[DD-PBE0 on HSE06 geometries] zinc-blende gallium monoarsenide (F-43m), As vacancy paired with a Si-on-As substitution, charge +1, spin 1/2, about Cs symmetry, nucleus: Ga with 4 As at 2.45 to 2.47 Å, 4.02 Å from the atom with the most spin, mean of 2 alike (remark: this charge is never the stable one; the isotropic part lacks core polarization): A_iso(⁶⁹Ga) = 46.9 MHz, axial hyperfine coupling constant b of ⁶⁹Ga (with A∥ = a + 2b) = 3.95 MHz
[DD-PBE0 on HSE06 geometries] 2H-aluminium nitride, Ga-on-Al substitution paired with a B-on-Al substitution, charge +1, spin 1/2, about C1 symmetry, nucleus: Ga with 4 N at 1.93 to 2.04 Å, part of the defect, 3.74 Å from the atom with the most spin (remark: the isotropic part lacks core polarization): A_iso(⁶⁹Ga) = -0.90 MHz, axial hyperfine coupling constant b of ⁶⁹Ga (with A∥ = a + 2b) = 0.35 MHz
[PBEsol on HSE06 geometries] β-Ga2O3 (C2/m), Ca on Ga's site next to Cl on O's site, charge +1, spin 1/2, on the O site with 3 Ga at a mean 1.91 Å and the Ga site with 6 O at a mean 2.00 Å, about C1 symmetry, nucleus: Ga with 4 O at 1.81 to 1.91 Å, 1.91 Å from the atom with the most spin (remark: the isotropic part lacks core polarization): A_iso(⁶⁹Ga) = -62.0 MHz, axial hyperfine coupling constant b of ⁶⁹Ga (with A∥ = a + 2b) = 1.78 MHz
[PBEsol on HSE06 geometries] wurtzite gallium mononitride, Mo-on-Ga substitution, charge +2, spin 1/2, about Cs symmetry, nucleus: Ga with 4 N at 1.92 to 2.03 Å, 3.22 Å from the atom with the most spin, mean of 2 alike (remark: the isotropic part lacks core polarization): A_iso(⁶⁹Ga) = 96.7 MHz, axial hyperfine coupling constant b of ⁶⁹Ga (with A∥ = a + 2b) = 5.12 MHz
[HSE] α-Al2O3 (R-3c), Ga on Al's site next to interstitial H, charge 0, spin 1/2, about C3 symmetry, nucleus: Ga with 1 H at 1.86 Å and 6 O at 1.93 to 2.05 Å, part of the defect, 1.86 Å from the atom with the most spin (remark: this charge is never the stable one; the isotropic part lacks core polarization): A_iso(⁶⁹Ga) = -115 MHz, axial hyperfine coupling constant b of ⁶⁹Ga (with A∥ = a + 2b) = 12.7 MHz
[PBEsol on HSE06 geometries] 3C-gallium monophosphide, Ga vacancy paired with a Te-on-P substitution, charge +1, spin 3/2, about C3v symmetry, nucleus: Ga with 3 P at 2.34 to 2.35 Å and 1 Te at 2.68 Å, 4.58 Å from the atom with the most spin, mean of 3 alike (remark: the ground state is unsure; not a gapped ground state in this method; the isotropic part lacks core polarization): A_iso(⁶⁹Ga) = 5.18 MHz, axial hyperfine coupling constant b of ⁶⁹Ga (with A∥ = a + 2b) = 2.45 MHz